Simulation summary

Q: What does spin-polarised G0W0 from HSE06 (with PBE+U's spin-orbit coupling added) give for trigonal CaMn2Sb2 (P-3m1) (start: HSE06)?
A: The G0W0(HSE06) quasiparticle gap including SOC is 1.06 eV, the exchange splitting of the conduction band minimum from G0W0 on top of HSE06 including spin-orbit coupling is 0.00 eV and the E(lowest empty d) − E_CBM (G₀W₀/HSE06 + SOC) is 0.00 eV.